DFT results

At the DFT-r2SCAN level, monoclinic NiIrGe2 (P2_1/c, #14) ((001)-plane biaxial strain: -2.25%, cell clamped out of plane) shows an average DOS within approximately ±0.4 eV of the Fermi level of 0.296 states/eV per atom, a strain energy of 17.74 meV atom⁻¹ and an average in-plane stress (tensile positive) of -9.064 GPa. At the rVV10 level, cubic TiFe4Ir (F-43m, #216) (-1.2% [001] uniaxial strain) shows an average volume per atom of 13 Å³/atom.